Computed values

Task: estimate the r²SCAN+rVV10 result for an m-ZrO2 (010) slab in vacuum (P21/c, 6 cation layers) (2 HF(ads) per side per cell, cell area 27 Å²) (remark: not checked against measurements).
Answer: ⟨d(F–cation)⟩ for surface F bound to 1 cation 1.99 Å, mean Bader charge on surface fluorine atoms coordinated to 1 cation -0.75 e, average surface M–F_2c bond length 2.13 Å, mean Bader charge of 2-coordinate fluorine at the surface -0.76 e, average surface M–O_3c bond length 2.11 Å and mean Bader charge of 3-coordinate oxygen at the surface -1.31 e

Q: What does r²SCAN+rVV10 give for an m-HfO2 (-101) slab in vacuum (P21/c, 8 cation layers) (2 O replaced by 2 F apiece on each surface per 35 Å² cell) (remark: not checked against measurements)?
A: The ⟨d(F–cation)⟩ for surface F bound to 1 cation is 1.90 Å, the mean Bader charge on surface fluorine atoms coordinated to 1 cation is -0.68 e, the average surface M–F_2c bond length is 2.09 Å, the mean Bader charge of 2-coordinate fluorine at the surface is -0.72 e, the average surface M–F_3c bond length is 2.24 Å and the mean Bader charge of 3-coordinate fluorine at the surface is -0.78 e.